DFT results

Compound  Symmetry  System  Functional  Binding energy of an extra fluorine atom to the host lattice [eV]  Relaxation volume of one F interstitial [Å³]  M_tot(host cell + one F atom) − M_tot(host cell) [μ_B]
trigonal Ca2GdO3  P-3m1, no. 164  F at an interstitial site (F_i)  r²SCAN  4.05  17.2  0.35
Pd9GaSn2  I4mm  interstitial F  r²SCAN  0.73  16.5  0.00